{"formula": "AgGa₃Te₅", "sg": "P2₁3", "xc": "DFT-HSE06", "calculated min. direct gap [eV]": 1.10}
{"formula": "BO", "sg": "R-3m", "xc": "r²SCAN+D4", "barrier height for layer gliding [meV Å⁻²]": 2.87, "sliding barrier ΔE_slide (larger value if there are two inequivalent gaps) [meV Å⁻²]": 2.87}
{"formula": "GeO₄Ti", "sg": "I-4m2", "xc": "DFT-r2SCAN", "volumetric mass density [g/cm^3]": 4.65, "formation energy with respect to competing phases [meV per atom]": 57, "atomization energy per atom [eV per atom]": 5.84}
{"formula": "Mn₄O₁₀PbSr₃", "sg": "Pmn2₁", "xc": "r²SCAN+U", "volumetric mass density [g/cm^3]": 6.15}